Formula & Space group & System & Method & Result \\
\hline
ZrSeS$_{2}$ & P2$_{1}$/m, no. 11 & temp. 300 K & r2SCAN+rVV10 & median speed of heat-carrying phonons along the lowest-κ direction 1.4 km s⁻¹; median lifetime of the phonons responsible for heat conduction along the hardest heat-flow direction 76 ps \\
Cu$_{2}$WTe$_{4}$ & P$\bar{4}$2m, no. 111 & temp. 300 K & r2SCAN+rVV10 & median speed of heat-carrying phonons along the highest-κ direction 1.1 km s⁻¹; median τ$_{ph}$ (heat carriers, highest-κ direction) 28 ps \\
BaYCuTe3 & Cmcm & at 600 K & r2SCAN+rVV10 & median speed of heat-carrying phonons along the lowest-κ direction 1.6 km s⁻¹; median lifetime of the phonons responsible for heat conduction along the hardest heat-flow direction 10 ps \\
CdAl4As4Se & R3m & at 600 K & r2SCAN & median speed of heat-carrying phonons along the highest-κ direction 1.9 km s⁻¹; median τ$_{ph}$ (heat carriers, highest-κ direction) 14 ps \\
B19 MoRh & - & temp. 600 K & r2SCAN & median speed of heat-carrying phonons along the highest-κ direction 1.9 km s⁻¹; median τ$_{ph}$ (heat carriers, highest-κ direction) 6.0 ps \\
demicheleite-(Cl) (BiSCl) & Pnma & at 300 K & r2SCAN+rVV10 & median speed of heat-carrying phonons along the lowest-κ direction 1.1 km s⁻¹; median lifetime of the phonons responsible for heat conduction along the hardest heat-flow direction 20 ps \\
RbHoO$_{2}$ & R$\bar{3}$m, no. 166 & temp. 300 K & r2SCAN & median speed of heat-carrying phonons along the lowest-κ direction 1.6 km s⁻¹; median lifetime of the phonons responsible for heat conduction along the hardest heat-flow direction 12 ps \\
CuTaS$_{3}$ & Pnma, no. 62 & temp. 300 K & r2SCAN & median speed of heat-carrying phonons along the lowest-κ direction 1.6 km s⁻¹; median lifetime of the phonons responsible for heat conduction along the hardest heat-flow direction 57 ps \\
GaOCl & Pmmn, no. 59 & temp. 300 K & r2SCAN+rVV10 & median speed of heat-carrying phonons along the lowest-κ direction 1.7 km s⁻¹; median lifetime of the phonons responsible for heat conduction along the hardest heat-flow direction 86 ps \\
CrPSeS$_{3}$ & C2/m, no. 12 & temp. 300 K & r2SCAN+rVV10 & median speed of heat-carrying phonons along the lowest-κ direction 1.4 km s⁻¹; median lifetime of the phonons responsible for heat conduction along the hardest heat-flow direction 44 ps \\
RbVBr$_{3}$ & P6$_{3}$cm, no. 185 & temp. 300 K & r2SCAN+U+rVV10 & median speed of heat-carrying phonons along the highest-κ direction 1.2 km s⁻¹; median τ$_{ph}$ (heat carriers, highest-κ direction) 1.5 ps \\
BaMn(AsO$_{4}$)$_{2}$ & C2/m, no. 12 & temp. 600 K & r2SCAN+U & median speed of heat-carrying phonons along the lowest-κ direction 1.8 km s⁻¹; median lifetime of the phonons responsible for heat conduction along the hardest heat-flow direction 1.7 ps \\
HgZnS$_{2}$ & Pmc2$_{1}$, no. 26 & temp. 300 K & r2SCAN & median speed of heat-carrying phonons along the highest-κ direction 1.7 km s⁻¹; median τ$_{ph}$ (heat carriers, highest-κ direction) 4.8 ps \\
γ-InSe & R3m & at 300 K & r2SCAN+rVV10 & median speed of heat-carrying phonons along the lowest-κ direction 0.90 km s⁻¹; median lifetime of the phonons responsible for heat conduction along the hardest heat-flow direction 71 ps \\
Ca2BN2H & Pnma & at 600 K & r2SCAN & median speed of heat-carrying phonons along the lowest-κ direction 2.0 km s⁻¹; median lifetime of the phonons responsible for heat conduction along the hardest heat-flow direction 2.1 ps \\
Ta$_{2}$Ni$_{3}$S$_{8}$ & Pbam, no. 55 & temp. 600 K & r2SCAN & median speed of heat-carrying phonons along the highest-κ direction 2.4 km s⁻¹; median τ$_{ph}$ (heat carriers, highest-κ direction) 11 ps \\